Computed values

Compound, Space group, Case, Functional, Magnetic moment of Cu [μB]
Co, Fm-3m, "solute Cu on the (111) surface, unreconstructed, with the B step (close-packed, with a triangular microfacet), on the vicinal (332) surface with terraces 11.3 Å wide, one Cu per 7.3 Å of step, with Cu as an adatom on the terrace, in an hcp hollow", RPBE on rescaled PBEsol geometries, 0.1